PBEsol predicts that randomly distributed H interstitials in tungsten silicide (WSi₂) (I4/mmm) (3.2 per 100 lattice sites) has a root mean square deviation (RMSD) of atomic positions from the lattice sites of 0.04 angstrom, a largest principal strain against the perfect crystal at equal volume (in any cell, uncertain by up to 2 points) of 0.2 %, an average CN (interstitial–Si) of 2 and an average CN (interstitial–W) of 2. transition-state theory on r²SCAN+rVV10 predicts that the reaction [C2H5O]* + MoF6 → F* + [C2H5O]MoF5 at a full inhibitor layer of ethanol (bound by EtOH + OH* → C2H5O* + H2O; 5.4 per nm²) on amorphous Al₂O₃ surface with an OH density of 7.2 nm⁻² (1.11 nm² cell, gas at 10 Pa) (remark: not checked against measurements; a higher saddle may lie on the way; from a constrained structure, not a true saddle; one patch of a glass that a learned potential made; the slab has a lower form; with estimated vibrations) has a lg(r_net / s⁻¹) per site, competing pathways excluded, T = 250 °C of 2.6, a lg(r_net / s⁻¹) per site, competing pathways excluded, T = 400 °C of 1.7 and a lg(r_net / s⁻¹) per site, competing pathways excluded, T = 550 °C of 1.2. r²SCAN+rVV10//rev-vdW-DF2 predicts that Ti(cyclo[CCHCHCHCH]) adsorbed on Si-terminated TiSi(210) (axes b < c < a) (remark: the same calculation in rev-vdW-DF2 missed its lab check) has a formation energy E_f with respect to solid titanium and gaseous CH₄ and H₂ of 5.34 eV. binary-encounter-Bethe (BEB) theory on Hartree-Fock orbitals with an ωB97M-V threshold gives gaseous C6H5F (name: fluorobenzene) (remark: not checked against measurements) a total electron impact ionisation cross-section at 70 eV of 12.5 Å², a total electron impact ionisation cross-section at 100 eV of 12.5 Å², a total electron impact ionisation cross-section at 200 eV of 10.2 Å², a total electron impact ionisation cross-section at 500 eV of 6.14 Å² and a total electron impact ionisation cross-section at 1000 eV of 3.77 Å². HSE06-D3//r²SCAN+rVV10 gives atomic F adsorbed on dried amorphous SiO2, with strained, exposed Si and 1.4 free OH per nm² (coverage 0.69 per nm²) (remark: the same calculation in r2SCAN+rVV10 missed its lab check; one small patch, and a learned potential made the glass; the surface is metastable, as it has a lower form) an adsorption energy, defined as E(adsorbate/surface) − E(surface) − E(free adsorbate) of -2.72 eV and an adsorption energy referenced to half a gas-phase F₂ molecule of -1.95 eV. rev-vdW-DF2 gives N,N'-dimethylacetamidine adsorbed on bare Cu(111) (coverage 1.14 per nm², intact) (remark: the same calculation in r2SCAN+rVV10 missed its lab check) an adsorption energy, defined as E(adsorbate/surface) − E(surface) − E(free adsorbate) of -1.00 eV. RPBE//r²SCAN+rVV10 predicts that the reaction HfI* + 3 F* → HfF3I(g) at the added Hf atom (originally bonded to 6 F) on HfF₄(100) plus one HfF₄ unit (1.52 nm² cell) (remark: not checked against measurements) has an etch product desorption energy of -0.24 eV. ωB97M-V//ωB97X-D3(BJ) gives gaseous Ir(NH2) (name: amidoiridium) a GS spin multiplicity of 3.